DFT results

Crystal & Case & Functional & Remark & Result \\
\hline
α-cristobalite SiO2(101) with 4.9 single silanols per nm² & Cl atom (bonded to Mo) of intact adsorbed MoCl5, coverage 0.61 per nm² & HSE06 ΔSCF on r²SCAN+rVV10 geometries & not checked against measurements & chemical shift ΔE$_{b}$ of the chlorine 2p3/2 binding energy relative to chlorine bonded to hydrogen in HCl vapour -2.13 eV \\
adsorbate-free W (110) facet & Cl atom (in Cl3Si; bonded to Si) of the adsorbed product of the step SiCl4 → SiCl3* + Cl*, adsorption density 0.88 nm⁻² & RPBE ΔSCF on r²SCAN+rVV10 geometries & not checked against measurements; the product may have lower forms; a charge-transfer final state, so the main line may lie higher & ΔBE(Cl 2p3/2) vs. Cl bonded to Si in SiCl$_{4}$(g) (adsorbate-free surface work function Φ added) -2.86 eV \\
pristine monoclinic ZrO$_{2}$($\bar{1}$11) & Cl atom (in Cl3Si; bonded to Si) of the adsorbed product of the step SiCl3* → SiCl2* + Cl* (earlier: Si2Cl6 dissociates at its bond to SiCl3; SiCl3 = trichlorosilyl), adsorption density 0.75 nm⁻² & PBEsol ΔSCF on r²SCAN+rVV10 geometries & not checked against measurements; the product may have lower forms & chemical shift ΔE$_{b}$ of the chlorine 2p3/2 binding energy relative to chlorine bonded to silicon in Si$_{2}$Cl$_{6}$ vapour -2.57 eV \\
bare amorphous Al2O3 & Cl atom (bonded to Al) of intact adsorbed AlCl3, coverage 0.90 per nm² & r²SCAN ΔSCF on r²SCAN+rVV10 geometries & not checked against measurements; one small patch, and a learned potential made the glass; partly dissociated, with a bond stretched by over 18%; a bond of the surface opens & chemical shift ΔE$_{b}$ of the chlorine 2p3/2 binding energy relative to chlorine bonded to aluminum in AlCl$_{3}$ vapour -1.50 eV; initial-state contribution to the Cl 2p3/2 core-level shift relative to Cl bonded to Al in gas-phase AlCl$_{3}$ -0.74 eV; screening contribution to the Cl 2p3/2 binding energy shift with respect to Cl bound to Al in gaseous AlCl$_{3}$ -0.76 eV \\
bare Ag(111) & Cl atom (in Cl3Ti; bonded to Ti; one of 3 alike) of the adsorbed product of the step TiCl4 → TiCl3* + Cl*, coverage 0.87 per nm² & RPBE ΔSCF on r²SCAN+rVV10 geometries & not checked against measurements; the product may have lower forms & ΔBE(Cl 2p3/2) vs. Cl bonded to Ti in TiCl$_{4}$(g) (adsorbate-free surface work function Φ added) -2.88 eV \\
clean (100) surface of germanium with p(2×2) ordering of buckled dimers & Cl atom (bonded to Al, and to Ge of the surface) of intact adsorbed AlCl3, adsorption density 0.78 nm⁻² & r²SCAN ΔSCF on r²SCAN+rVV10 geometries & not checked against measurements & chemical shift ΔE$_{b}$ of the chlorine 2p3/2 binding energy relative to chlorine bonded to aluminum in AlCl$_{3}$ vapour -2.43 eV; initial-state contribution to the Cl 2p3/2 core-level shift relative to Cl bonded to Al in gas-phase AlCl$_{3}$ 0.13 eV; screening contribution to the Cl 2p3/2 binding energy shift with respect to Cl bound to Al in gaseous AlCl$_{3}$ -2.56 eV \\
hydroxylated m-HfO$_{2}$($\bar{1}$11) with terminal and bridging OH coverages of 2.3 and 2.3 nm⁻² & Cl atom (bonded to Si; accepting an H bond from O) of intact adsorbed SiMeCl3, adsorption density 0.76 nm⁻² & HSE06 ΔSCF on r²SCAN+rVV10 geometries & not checked against measurements; at best metastable, as a reacted form is lower & core-level Cl 2p3/2 binding-energy shift (relative to Cl bonded to Si in gaseous SiMeCl3) -2.22 eV \\
(111) face of silicon whose topmost atoms each carry a single fluorine atom & Cl atom (in BCl2; bonded to B; one of 2 alike) of reacted BCl3 (split into BCl2F (with F from the slab, with no bond to the surface) and Cl (on Si)), adsorption density 0.87 nm⁻² & r²SCAN ΔSCF on r²SCAN+rVV10 geometries & not checked against measurements; an idealized termination; other products may be lower & chemical shift ΔE$_{b}$ of the chlorine 2p3/2 binding energy relative to chlorine bonded to boron in BCl$_{3}$ vapour -0.78 eV; initial-state contribution to the Cl 2p3/2 core-level shift relative to Cl bonded to B in gas-phase BCl$_{3}$ 0.02 eV; screening contribution to the Cl 2p3/2 binding energy shift with respect to Cl bound to B in gaseous BCl$_{3}$ -0.80 eV \\